LiH2SeI [Pmma] | r²SCAN+rVV10 | number of electrons in occupied 1s states per H atom: 0.7 | centroid of the occupied H 1s PDOS (E_VBM = 0): -4.85 eV | number of electrons in occupied 4p states per Se atom: 4.4 | number of electrons in occupied 5p states per I atom: 5.6 | centroid of the occupied I 5p PDOS (E_VBM = 0): -1.00 eV
SrMgSi [Pnma] | r2SCAN | number of electrons in occupied 3p states per Si atom: 4.4 | centroid of the occupied Si 3p PDOS (E_VBM = 0): -1.79 eV
BaCo2Si2O7 [C2/c] | r²SCAN+U | number of electrons in occupied 5p states per Ba atom: 5.9 | centroid of the occupied Ba 5p PDOS (E_VBM = 0): -11.19 eV | number of electrons in occupied 3d states per Co atom: 7.2 | centroid of the occupied Co 3d PDOS (E_VBM = 0): -2.52 eV | number of electrons in occupied 3p states per Si atom: 0.9 | centroid of the occupied Si 3p PDOS (E_VBM = 0): -5.00 eV
Ca3Cd3CoO8 [R-3m] | r²SCAN+U | number of electrons in occupied 4d states per Cd atom: 10 | centroid of the occupied Cd 4d PDOS (E_VBM = 0): -6.59 eV | number of electrons in occupied 3d states per Co atom: 6.9 | centroid of the occupied Co 3d PDOS (E_VBM = 0): -3.32 eV | number of electrons in occupied 2p states per O atom: 5.2 | centroid of the occupied O 2p PDOS (E_VBM = 0): -1.95 eV
MnRuIrGe [F-43m] | r2SCAN | number of electrons in occupied 3d states per Mn atom: 5.6 | normalized first moment of the occupied Mn 3d projected density of states about EF: -2.99 eV | number of electrons in occupied 4d states per Ru atom: 7.6 | normalized first moment of the occupied Ru 4d projected density of states about EF: -2.74 eV | number of electrons in occupied 5d states per Ir atom: 8.1 | normalized first moment of the occupied Ir 5d projected density of states about EF: -3.57 eV
ordered Zr0.8Ti0.2In [P4/mmm] | r2SCAN | number of electrons in occupied 4d states per Zr atom: 3.1 | normalized first moment of the occupied Zr 4d projected density of states about EF: -1.59 eV | number of electrons in occupied 3d states per Ti atom: 2.9 | normalized first moment of the occupied Ti 3d projected density of states about EF: -1.62 eV | number of electrons in occupied 5s states per In atom: 1.1 | normalized first moment of the occupied In 5s projected density of states about EF: -6.22 eV
TiFeRh6 [P4/mmm] | r2SCAN | number of electrons in occupied 3d states per Ti atom: 2.7 | normalized first moment of the occupied Ti 3d projected density of states about EF: -2.39 eV | number of electrons in occupied 3d states per Fe atom: 6.4 | normalized first moment of the occupied Fe 3d projected density of states about EF: -3.66 eV | number of electrons in occupied 4d states per Rh atom: 8.2 | normalized first moment of the occupied Rh 4d projected density of states about EF: -2.84 eV
K2RhCl2F4 [I4/mmm] | r2SCAN | number of electrons in occupied 3p states per K atom: 6.0 | centroid of the occupied K 3p PDOS (E_VBM = 0): -11.82 eV | number of electrons in occupied 4d states per Rh atom: 6.8 | centroid of the occupied Rh 4d PDOS (E_VBM = 0): -3.36 eV | number of electrons in occupied 3p states per Cl atom: 5.5 | centroid of the occupied Cl 3p PDOS (E_VBM = 0): -1.85 eV
ZnInAlO4 [Cmcm] | r2SCAN | number of electrons in occupied 3p states per Al atom: 0.7 | centroid of the occupied Al 3p PDOS (E_VBM = 0): -3.76 eV | number of electrons in occupied 2p states per O atom: 5.1 | centroid of the occupied O 2p PDOS (E_VBM = 0): -2.73 eV
Sr2PdPtBi4 [Amm2] | r²SCAN+rVV10 | number of electrons in occupied 4d states per Pd atom: 9.4 | normalized first moment of the occupied Pd 4d projected density of states about EF: -3.28 eV | number of electrons in occupied 5d states per Pt atom: 9.1 | normalized first moment of the occupied Pt 5d projected density of states about EF: -3.40 eV | number of electrons in occupied 6s states per Bi atom: 1.8 | normalized first moment of the occupied Bi 6s projected density of states about EF: -11.27 eV
RbBaCrS4 [P2_1/m] | r²SCAN+rVV10 | number of electrons in occupied 4p states per Rb atom: 6.0 | normalized first moment of the occupied Rb 4p projected density of states about EF: -10.70 eV | number of electrons in occupied 5p states per Ba atom: 6.0 | normalized first moment of the occupied Ba 5p projected density of states about EF: -12.64 eV | number of electrons in occupied 3d states per Cr atom: 4.9 | normalized first moment of the occupied Cr 3d projected density of states about EF: -3.26 eV
Cs2CdSiSe4 [Fddd] | r²SCAN+rVV10 | number of electrons in occupied 5p states per Cs atom: 6.0 | centroid of the occupied Cs 5p PDOS (E_VBM = 0): -8.27 eV | number of electrons in occupied 4d states per Cd atom: 10 | centroid of the occupied Cd 4d PDOS (E_VBM = 0): -7.95 eV | number of electrons in occupied 3p states per Si atom: 2.3 | number of electrons in occupied 4p states per Se atom: 4.9
ScMgPdIn [F-43m] | r2SCAN | number of electrons in occupied 3d states per Sc atom: 2.0 | normalized first moment of the occupied Sc 3d projected density of states about EF: -1.72 eV | number of electrons in occupied 4d states per Pd atom: 9.3 | normalized first moment of the occupied Pd 4d projected density of states about EF: -3.34 eV | number of electrons in occupied 5s states per In atom: 1.3 | normalized first moment of the occupied In 5s projected density of states about EF: -6.36 eV
ScRuSb [P-62m] | r2SCAN | number of electrons in occupied 5p states per Sb atom: 3.6 | normalized first moment of the occupied Sb 5p projected density of states about EF: -3.98 eV
Cs2CrBr2Cl2 [Cmce] | r²SCAN+U+rVV10 | number of electrons in occupied 5p states per Cs atom: 6.0 | centroid of the occupied Cs 5p PDOS (E_VBM = 0): -7.95 eV | number of electrons in occupied 3d states per Cr atom: 4.6 | centroid of the occupied Cr 3d PDOS (E_VBM = 0): -1.77 eV | number of electrons in occupied 4p states per Br atom: 5.7 | centroid of the occupied Br 4p PDOS (E_VBM = 0): -2.59 eV
C13H13Cl2CuN3OS [P-1] | r²SCAN+rVV10 | number of electrons in occupied 2p states per N atom: 3.4 | centroid of the occupied N 2p PDOS (E_VBM = 0): -6.10 eV | number of electrons in occupied 1s states per H atom: 0.6 | centroid of the occupied H 1s PDOS (E_VBM = 0): -6.39 eV | number of electrons in occupied 3d states per Cu atom: 9.3 | centroid of the occupied Cu 3d PDOS (E_VBM = 0): -2.67 eV